Ca2Cl2N2Si (C2/m), at 2 GPa; PET-MAD-S 1.6 (machine-learned potential); volume: 19 Å³ per atom
ordered Hf0.25Zr0.75Se2 (I-42m); SevenNet-0 (machine-learned potential); volume: 24 Å³ per atom
double perovskite ScBa2TaO6 (Fm-3m), P4/mmm order with 100% unlike pairs; PBEsol; volume: 14 Å³ per atom
CGe3Si4 (Amm2); GFN1-xTB (tight binding); volume: 20 Å³ per atom
KLaO6Sn2 (P4/mmm); PBE; volume: 14 Å³ per atom
ordered Mg0.6Zn0.4O (R-3m); r²SCAN+rVV10; volume: 9 Å³ per atom
ordered Sn0.375Si0.625 (R3m), -1% biaxial strain in the (0001) plane; PET-OMat-S (machine-learned potential); volume: 25 Å³ per atom
Pb7S4Se4Sn (Cmmm); r2SCAN; volume: 28 Å³ per atom